DFT results

| Compound | Functional | Result |
|---|---|---|
| PtGa₂ contact to AlSb (001) | r2SCAN | interface energy 0.419 J/m² |
| Ta contact to InGaAs₂ (001) | r2SCAN | interface energy 0.168 J/m² |
| Sb contact to CdTe (110) | r2SCAN | interface energy 0.525 J/m² |
| Cd contact to CdZnTe₂ (001) | r2SCAN | interface energy 0.445 J/m² |
| Ni/Pb | r2SCAN | interface energy 0.625 J/m²; work of separation 1.81 J/m² |
| Mo contact to Si (110) | r2SCAN | interface energy 0.515 J/m² |
| Gd₃Si₅ contact to Ga₂AsSb (001) | r2SCAN | interface energy 0.668 J/m² |
| Sr₅Si₃ contact to SiGe (110) | r2SCAN | interface energy 0.428 J/m² |
| WSi₂ contact to Cd₂SeTe (001) | r2SCAN | interface energy 2.08 J/m² |
| Ir contact to CdS (10-10) | r2SCAN | interface energy 1.59 J/m² |
| TiSi₂ contact to Ga₂AsSb (001) | r2SCAN | interface energy 1.22 J/m² |
| PdGe contact to InAlP₂ (110) | r2SCAN | interface energy 0.872 J/m² |
| CaSi contact to AlP (001) | r2SCAN | interface energy 0.0685 J/m² |
| MoSi₂ contact to Si (110) | r2SCAN | interface energy 1.75 J/m² |
| Sn contact to InGaAs₂ (110) | r2SCAN | interface energy 0.418 J/m² |
| W contact to AlAs (110) | r2SCAN | interface energy 2.01 J/m² |
| Ru₂Si contact to GaAs (110) | r2SCAN | interface energy 0.524 J/m² |
| V contact to BAs (001) | r2SCAN | interface energy 0.563 J/m² |
| Gd3Si5 on AlAs(001) | r2SCAN | interface energy -0.130 J/m² |
| TiSi₂ contact to GaSb (110) | r2SCAN | interface energy 1.28 J/m² |
| Ir on GaAs(001) | r2SCAN | interface energy 1.18 J/m² |
| V contact to AlGaSb₂ (001) | r2SCAN | interface energy 0.731 J/m² |
| Pb on InP(110) | r2SCAN | interface energy 0.630 J/m² |
| Rh on CdTe(001) | r2SCAN | interface energy 0.751 J/m² |